First-principles data

## ScInAl2N4 (space group P-42m), lattice fixed to that of ScGaAl2N4
PBEsol results
mean distance to the nearest neighbour: 1.919 Å
mean distance from the In site to its 4 nearest neighbours: 2.091 Å

## Fe2AsI, sheet, +1% uniaxial strain in its plane, at right angles to a shortest lattice vector, other dimensions held
PBE results
mean distance to the nearest neighbour: 2.513 Å
height between the outermost atoms: 3.660 Å
shortest distance from I to its first shell of neighbours: 2.757 Å
longest distance from I to its first shell of neighbours: 2.757 Å

## CuZnSe2 (space group Pmc21), lattice fixed to that of CuZnS2
PBE results
mean distance to the nearest neighbour: 2.291 Å
mean distance from the Se site to its 4 nearest neighbours: 2.314 Å

## W2IrNi (space group Pmmm), lattice fixed to that of W2CoNi
PBE results
mean distance to the nearest neighbour: 2.623 Å
mean distance from the Ir site to its 12 nearest neighbours: 2.670 Å

## Sn2SeS, two-dimensional crystal, lattice fixed to that of Ge2SeS
LDA results
mean distance to the nearest neighbour: 2.630 Å
height between the outermost atoms: 3.451 Å
mean distance from the Sn site to its 5 nearest neighbours: 2.799 Å

## WMo4 (space group Fmmm), applied [001]–[010] shear of +5.4%
PBEsol results
mean distance to the nearest neighbour: 2.713 Å
shortest distance from W to its first shell of neighbours: 2.719 Å
longest distance from W to its first shell of neighbours: 2.724 Å

## BiAlO3 (space group R3m), lattice fixed to that of BiFeO3
PBEsol results
mean distance to the nearest neighbour: 1.957 Å
mean distance from the Al site to its 6 nearest neighbours: 1.955 Å

## Li2Ga2Se3S (space group Cm), +2% biaxial strain in the (001) plane, other dimensions held
PBEsol results
mean distance to the nearest neighbour: 2.364 Å
shortest distance from Ga to its first shell of neighbours: 2.281 Å
longest distance from Ga to its first shell of neighbours: 2.562 Å

## Sc3GaN4 (space group P4/mmm), lattice fixed to that of Sc3InN4
PBEsol results
mean distance to the nearest neighbour: 2.223 Å
mean distance from the Ga site to its 6 nearest neighbours: 2.243 Å

## ZrTi3Si8 (space group C222), [100] axis strained by +2%, remaining dimensions unchanged
PBEsol results
mean distance to the nearest neighbour: 2.547 Å
shortest distance from Si to its first shell of neighbours: 2.518 Å
longest distance from Si to its first shell of neighbours: 3.327 Å

## CoPd (space group P3m1), +2% biaxial strain in the (11-20) plane, other dimensions held
PBE results
mean distance to the nearest neighbour: 2.587 Å
shortest distance from Co to its first shell of neighbours: 2.456 Å
longest distance from Co to its first shell of neighbours: 2.723 Å

## Hf2GeSiO8 (space group P3m1), lattice fixed to that of W2GeSiO8
PBEsol results
mean distance to the nearest neighbour: 1.728 Å
mean distance from the Hf site to its 4 nearest neighbours: 1.880 Å